tetragonal InNbPd6 [P4/mmm] / r²SCAN / unscreened Drude plasma frequency ħω_p 2.39 eV / α_s (opaque sample) 37 % / visible light transmission (VLT) through a 10 nm film 10 % / interband ε_2 averaged over 800–2500 nm 43
monoclinic F9Mo2O2Rb [P2/c] / r²SCAN+rVV10 / in-plane conduction-band effective mass 18 m_0 / electron density-of-states effective mass 17 m_0 / CB effective density of states at room temperature 1.8e+21 cm⁻³ / CB1–CB2 separation 0.00 eV / m_h 24 m_0 / in-plane hole mass 33 m_0
triclinic C10H8BrN3O2 [P-1] / r²SCAN+rVV10 / calculated minimum direct band gap 2.59 eV
orthorhombic CrTiV14 [Cmmm] / r²SCAN / formation energy 0.03 eV per atom
tetragonal B2MnTi2 [P4/mbm] / r²SCAN / L* 79 / color coordinate a* -2 / b* value -1 / CIELAB chroma C* 3
orthorhombic In6SrY5 [Immm] / r²SCAN / worst-axis ρ_0λ 24.5 ×10⁻¹⁶ Ω m²
Cu4AuGa [Pmmn] / r²SCAN / C_abs/V of a small sphere in water (400–700 nm) 24 μm²/μm³ / C_abs/V of a small sphere in water (700–1350 nm) 1.5 μm²/μm³
RbCeBeSe3 [P21/m] / r²SCAN+rVV10 / m_e* along b 13 m_0 / electron effective mass perpendicular to the bc plane 43 m_0
hexagonal Ba4F6O [P63mc] / r²SCAN / electron density-of-states effective mass 0.76 m_0 / CB effective density of states at room temperature 1.7e+19 cm⁻³ / CB1–CB2 separation 0.86 eV / m_h 26 m_0 / valence-band density-of-states effective mass 27 m_0 / effective density of states for holes at room temperature 3.5e+21 cm⁻³
cubic In2La6O [Fm-3m] / r²SCAN / unscreened plasma frequency 2.45 eV / rms electron group velocity at E_F 3.05 ×10⁵ m/s / resistivity–mean free path product (ρλ) 27.3 ×10⁻¹⁶ Ω m²
MgNi5Ga2 [I4/mmm] / r²SCAN / unscreened plasma frequency 4.96 eV / rms electron group velocity at E_F 4.62 ×10⁵ m/s / resistivity–mean free path product (ρλ) 9.52 ×10⁻¹⁶ Ω m² / minimum plasma frequency 4.07 eV / max. plasma freq. 5.35 eV / ρλ along the most favorable axis 7.99 ×10⁻¹⁶ Ω m²
monoclinic CuLa4O7 [C2/m] / HSE06 / calculated E_gap 3.24 eV